ZnMnO3 (space group Pnma, #62) by r2SCAN+U => magnetic moment 0.0 μB/atom